We ran DFT-PBEsol on LaCo4B in P6/mmm, No. 191 (spins ferromagnetic) and found that its volume is 12.4 A^3/atom.

We ran DFT (r2SCAN) on HfN (hafnium nitride) in P63/mmc, No. 194 (-0.75% uniaxial strain along [0001]) and found that its D(E) averaged from about 0.2 eV below to about 0.2 eV above EF is 0.243 states/eV per atom, its strain energy is 1.074 meV atom⁻¹ and its axial stress under uniaxial loading (tensile positive) is -4.134 GPa.

When GeSb3 in R-3m, No. 166 (on the lattice of SnSb3) is calculated with WC, the theoretical band gap Eg is 0.00 eV.

When AlAsS2 in P2/c (at 1.5 GPa) is calculated with PET-OMAD-S (machine-learned potential), the volume is 18.8 A^3/atom.